1. Ba2HoNbO6 (110) surface [Fm-3m, cubic], 5.9 Å thick layer: HSE net magnetic moment μ 0.40 μ_B/atom
2. MnPt2Al, (110)-oriented film, thickness ≈ 12 Å: GGA-PBEsol (remark: not the ground state) net magnetic moment μ 1.05 μ_B/atom
3. Nb2MoCo [P4/mmm]: r²SCAN net magnetic moment μ 0.34 μ_B/atom
4. Rh4Co [I4/mmm, tetragonal]: GGA-PBEsol net magnetic moment μ 0.37 μ_B/atom
5. TiMnTe8 [P422]: GGA-PBEsol net magnetic moment μ 0.19 μ_B/atom
6. IrRh2Co4 (100) surface [C2/m, monoclinic], 8.5 Å thick layer: LDA net magnetic moment μ 1.14 μ_B/atom
7. BaMnP2Se8 [P-3], (10-10) surface, 15.8 Å film: EV93 net magnetic moment μ 0.25 μ_B/atom
8. KFeMo2O8 (10-10) surface [P-3m1, trigonal], 4.9 Å thick layer: vdW-DF2 net magnetic moment μ 0.25 μ_B/atom
9. ordered Hf0.5Ti0.5MoWO9 [I4mm, tetragonal]: r²SCAN (remark: doubtful: two programs disagree under PBEsol) net magnetic moment μ 0.17 μ_B/atom
10. CoPt2 (100) surface [I4/mmm, tetragonal], 4.0 Å thick layer: HSE net magnetic moment μ 1.08 μ_B/atom
11. ilmenite FeTiO3: r²SCAN net magnetic moment μ 0.80 μ_B/atom
12. Fe2PtNi [R-3m, rhombohedral]: GGA-PBEsol net magnetic moment μ 1.58 μ_B/atom
13. BiMnO3 [Pnma], (100) surface, 5.6 Å film: HSE net magnetic moment μ 0.80 μ_B/atom
14. CsCuF3 (100) surface [P4/mbm, tetragonal], 9.7 Å thick layer: GGA-PBEsol net magnetic moment μ 0.02 μ_B/atom
15. Al2MnWO8 [Cmmm, orthorhombic]: r²SCAN net magnetic moment μ 0.25 μ_B/atom
16. BaFeCoP2 (100) surface [I-4m2, tetragonal], 3.7 Å thick layer: GGA-PBEsol net magnetic moment μ 0.39 μ_B/atom